{"formula": "conversion of aqueous [Zn(H2O)6]²⁺ to [Zn(H2PO4)(H2O)5]⁺ by uptake of H2PO4⁻ and loss of H2O", "case": "ligand, in any protonation state: phosphate", "xc": "ωB97M-V/SMD//B3LYP-D4 with no outer waters", "remark": "this method missed its lab check; the method's mean absolute error on like measurements is 8.1 log units", "log K for binding at 25 °C": 5.1, "standard Gibbs free energy change for the reaction at 25 °C [kJ/mol]": -29.0}
{"formula": "reaction Ti(N(CH3)2)3(Cp)* → Ti(N(CH3)2)2(Cp)* + N(CH3)2* on Si-terminated C54-TiSi2(111)", "xc": "RPBE//rev-vdW-DF2", "remark": "this method puts whole depositions too far uphill", "surface reaction energy ΔE, each adsorbate in its own cell [eV]": -0.27}
{"formula": "dicobalt hexacarbonyl tert-butylacetylene adsorbed on β-Si3N4(0001) with 6.0 OH and 6.0 NH per nm²", "case": "intact molecule, surface coverage 0.67 nm^-2", "xc": "r2SCAN+rVV10", "remark": "the surface is metastable, as it has a lower form", "surface preparation energy (distortion to the adsorption geometry) [eV]": 0.03, "distortion energy of the adsorbate, E_dist,ads [eV]": 0.02, "E_int between the deformed adsorbate and surface [eV]": -0.91, "nonlocal dispersion contribution to the adsorption energy [eV]": -0.68}
{"formula": "XeF2 adsorbed on amorphous HfO2 with 6.7 OH per nm²", "case": "coverage 0.84 per nm², reacted: split into Xe (unbound) and 2 × F (on Hf), 2 Xe-F bonds opened", "xc": "ωB97M-V//r2SCAN+rVV10", "remark": "not checked against measurements; one small patch, and a learned potential made the glass; other products may be lower", "reactive chemisorption energy, gas-phase reference (negative = exothermic) [eV]": -3.33}
{"formula": "amorphous In-Ga-Zn oxide (In:Ga:Zn = 2:3:1)", "case": "In atom (neighbours O at 2.08, 2.16, 2.20, 2.28 and 2.31 Å; nearest metal Ga at 3.01 Å; 2.01 Å from the defect) at an O vacancy (charge +1; the missing O was bonded to 2 In and 2 Ga; nearest metals Ga at 1.9 Å, In at 2.0 Å, In at 2.6 Å, Ga at 2.7 Å and Zn at 3.0 Å)", "xc": "DFT (r2SCAN)", "remark": "a learned potential made the glass; this form is never the stable one in HSE06", "s contribution to the local spin moment in the PAW sphere [electrons]": 0.045, "p spin population ρp inside the atom's PAW sphere [electrons]": 0.042, "atomic d spin population ρd within the PAW radius [electrons]": 0.010}
{"formula": "H-terminated Si(100)-(2×1) (one H per dimer atom)", "case": "etch step F2(g) → F (on a further Si) + F (on the site's own Sn and its neighbour Si), with the surface's Sn-Si parted (the first reaction of F2 near the Sn-Si back bond of (*Si)2(*SiH)SnH; Sn in place of the reacting Si atom), 1.18 nm² supercell", "xc": "RPBE//r2SCAN+rVV10", "remark": "not checked against measurements", "energy change on forming the product from the separated reactants [eV]": -5.31}
{"formula": "solid Al(iPr-guan)(NMe2)2", "case": "molecular solid, P21/c, 4 f.u. per primitive cell", "xc": "PBE0-D4//rev-vdW-DF2", "remark": "the same calculation in rev-vdW-DF2 missed its lab check on differences between like compounds", "sublimation energy excluding zero-point and thermal contributions [kJ/mol]": 93.8, "enthalpy of sublimation at 298 K, estimated as the static sublimation energy minus 2RT [kJ/mol]": 88.9, "D4 contribution to ΔE_sub (static) [kJ/mol]": 101.7}
{"formula": "amorphous InGaZnO4 (cooled at 270 K/ps)", "case": "O atom (bonded to 2 In, 1 Ga and 1 Zn; 3.12 Å from the defect) at interstitial H (charge -1; as a hydroxyl; nearest metals Zn at 2.3 Å, In at 2.5 Å, In at 2.6 Å, In at 2.7 Å and In at 2.9 Å)", "xc": "DFT (r2SCAN)", "remark": "not checked against measurements; a learned potential made the glass; metals trap two of the electrons, and in HSE06 such forms are almost never as stable as charge +1; without the cell's charged background, about 0.2 eV higher per unit of positive charge; with the core hole its sign may differ", "O 1s binding energy shift in the initial-state approximation, relative to the O mean in the pristine film [eV]": -0.27, "O 1s binding energy shift in the initial-state approximation, relative to the same atom without the defect [eV]": -0.25}
{"formula": "aqueous [CeBr(H2O)8]²⁺", "case": "tricapped trigonal prismatic, doublet", "xc": "B3LYP-D4/C-PCM with no outer waters", "largest harmonic vibrational wave number ν̃ [cm⁻¹]": 3841}
{"formula": "hydroxylated bixbyite Y2O3(111) (3.1 bridging OH nm⁻²)", "case": "reaction O-H* + HfCl4 → O-HfCl3* + HCl (first ligand exchange), surface cell area 1.94 nm²", "xc": "transition-state theory on r2SCAN+rVV10", "remark": "this method missed its lab check on barriers; a barrierless path may exist; a lower path may exist; the products lie above the transition state; the saddle may be that of another motion", "log10(k/s⁻¹) from the adsorbed state at 100 °C": -6.7, "log10(k/s⁻¹) from the adsorbed state at 200 °C": -2.4, "log10(k/s⁻¹) from the adsorbed state at 300 °C": 0.5, "log10(k/s⁻¹) from the adsorbed state at 400 °C": 2.5}
{"formula": "Cl2 on an initially clean (110) surface of RuAl", "case": "coverage 1.00 per nm², reacted: split into 2 × Cl (on Al and Ru), 1 Cl-Cl bond opened", "xc": "r2SCAN+rVV10", "nonlocal dispersion contribution to the adsorption energy [eV]": -0.31}
{"formula": "SiO2 glass of ordinary density modelled by the bond-switching method", "case": "one N2 molecule, most favorable site in one cell, center to nearest glass atom 3.13 Å before insertion, shortest contact after insertion 3.05 Å for N–O, no thermal motion", "xc": "r2SCAN+rVV10", "remark": "the glass is a bond-switching model", "overall charge on the molecule by Bader partitioning [e]": 0.00, "intramolecular bond length [Å]": 1.113, "maximum atomic displacement of the glass [Å]": 0.03, "strain energy of the glass network [eV]": 0.00}